At the PBEsol with a finer k-mesh on r²SCAN+rVV10 geometries level, a shorted metal-ferroelectric-metal structure of Pca2_1 Hf₀.₅Zr₀.₅O₂(111) with Ru(0001) as top and bottom electrodes (6 cation planes thick, ordered alloy, hcp Ru strained to fit the film, abrupt single-domain model, polarization counted from cubic fluorite, polarized from bottom to top, with one added H atom just under cation plane 3 from the bottom (by its place in the cubic fluorite), one per 45 Å², neutral cell) (remark: not checked against measurements) shows a formation energy of the added H (relative to H2 at 0 K, uncorrected) of 0.77 eV.